Simulation summary

gaseous GeCl2Br, name: bromodichlorogermyl radical by G0W0@ωB97X-D3(BJ)//ωB97X-D3(BJ) (remark: not checked against measurements) → binding energy of occupied level 13 (counted from the highest, with levels of like energy grouped) 18.0 eV, binding energy of occupied level 14 (counted from the highest, with levels of like energy grouped) 24.6 eV, binding energy of occupied level 15 (counted from the highest, with levels of like energy grouped) 25.3 eV, binding energy of occupied level 16 (counted from the highest, with levels of like energy grouped) 26.0 eV
gaseous TiCl3(NSi2H6), name: trichloro(disilylamido)titanium by G0W0@ωB97X-D3(BJ)//ωB97X-D3(BJ) (remark: not checked against measurements) → binding energy of occupied level 13 (counted from the highest, with levels of like energy grouped) 14.2 eV, binding energy of occupied level 14 (counted from the highest, with levels of like energy grouped) 14.5 eV, binding energy of occupied level 15 (counted from the highest, with levels of like energy grouped) 17.8 eV, binding energy of occupied level 16 (counted from the highest, with levels of like energy grouped) 19.0 eV, binding energy of occupied level 17 (counted from the highest, with levels of like energy grouped) 24.5 eV, binding energy of occupied level 18 (counted from the highest, with levels of like energy grouped) 24.8 eV
gaseous Hf(OMe)4(NHMe2), name: (dimethylamine)tetramethoxohafnium by G0W0@ωB97X-D3(BJ)//ωB97X-D3(BJ) (remark: not checked against measurements) → binding energy of occupied level 13 (counted from the highest, with levels of like energy grouped) 15.6 eV, binding energy of occupied level 14 (counted from the highest, with levels of like energy grouped) 16.2 eV, binding energy of occupied level 15 (counted from the highest, with levels of like energy grouped) 17.3 eV, binding energy of occupied level 16 (counted from the highest, with levels of like energy grouped) 21.4 eV, binding energy of occupied level 17 (counted from the highest, with levels of like energy grouped) 21.4 eV, binding energy of occupied level 18 (counted from the highest, with levels of like energy grouped) 23.3 eV
gaseous Hf(NMe2)(OH)2, name: (dimethylamido)dihydroxohafnium by G0W0@ωB97X-D3(BJ)//ωB97X-D3(BJ) (remark: not checked against measurements) → binding energy of occupied level 13 (counted from the highest, with levels of like energy grouped) 17.2 eV, binding energy of occupied level 14 (counted from the highest, with levels of like energy grouped) 19.8 eV, binding energy of occupied level 15 (counted from the highest, with levels of like energy grouped) 22.7 eV, binding energy of occupied level 16 (counted from the highest, with levels of like energy grouped) 27.0 eV, binding energy of occupied level 17 (counted from the highest, with levels of like energy grouped) 29.6 eV, binding energy of occupied level 18 (counted from the highest, with levels of like energy grouped) 39.2 eV
gaseous SiCl3(dmp), name: trichloro(3-dimethylaminopropyl)silane by G0W0@ωB97X-D3(BJ)//ωB97X-D3(BJ) → binding energy of occupied level 13 (counted from the highest, with levels of like energy grouped) 15.4 eV, binding energy of occupied level 14 (counted from the highest, with levels of like energy grouped) 15.8 eV, binding energy of occupied level 15 (counted from the highest, with levels of like energy grouped) 16.6 eV, binding energy of occupied level 16 (counted from the highest, with levels of like energy grouped) 16.6 eV, binding energy of occupied level 17 (counted from the highest, with levels of like energy grouped) 17.2 eV, binding energy of occupied level 18 (counted from the highest, with levels of like energy grouped) 19.3 eV
gaseous CFI2, name: fluorodiiodomethyl radical by G0W0@ωB97X-D3(BJ)//ωB97X-D3(BJ) (remark: not checked against measurements) → binding energy of occupied level 13 (counted from the highest, with levels of like energy grouped) 17.3 eV, binding energy of occupied level 14 (counted from the highest, with levels of like energy grouped) 20.5 eV, binding energy of occupied level 15 (counted from the highest, with levels of like energy grouped) 22.0 eV, binding energy of occupied level 16 (counted from the highest, with levels of like energy grouped) 23.8 eV, binding energy of occupied level 17 (counted from the highest, with levels of like energy grouped) 24.3 eV, binding energy of occupied level 18 (counted from the highest, with levels of like energy grouped) 38.8 eV
gaseous Ti(NH2)2(NMe2), name: diamido(dimethylamido)titanium by G0W0@ωB97X-D3(BJ)//ωB97X-D3(BJ) (remark: not checked against measurements) → binding energy of occupied level 13 (counted from the highest, with levels of like energy grouped) 19.8 eV, binding energy of occupied level 14 (counted from the highest, with levels of like energy grouped) 22.8 eV, binding energy of occupied level 15 (counted from the highest, with levels of like energy grouped) 25.4 eV, binding energy of occupied level 16 (counted from the highest, with levels of like energy grouped) 27.1 eV
gaseous V(SH)3, name: tris(sulfanyl)vanadium by G0W0@ωB97X-D3(BJ)//ωB97X-D3(BJ) (remark: not checked against measurements) → binding energy of occupied level 13 (counted from the highest, with levels of like energy grouped) 11.6 eV, binding energy of occupied level 14 (counted from the highest, with levels of like energy grouped) 14.1 eV, binding energy of occupied level 15 (counted from the highest, with levels of like energy grouped) 14.3 eV, binding energy of occupied level 16 (counted from the highest, with levels of like energy grouped) 22.1 eV, binding energy of occupied level 17 (counted from the highest, with levels of like energy grouped) 22.4 eV
gaseous FeBr2(CO)4, name: dibromotetracarbonyliron by G0W0@ωB97X-D3(BJ)//ωB97X-D3(BJ) (remark: not checked against measurements) → binding energy of occupied level 13 (counted from the highest, with levels of like energy grouped) 20.7 eV, binding energy of occupied level 14 (counted from the highest, with levels of like energy grouped) 23.1 eV, binding energy of occupied level 15 (counted from the highest, with levels of like energy grouped) 36.5 eV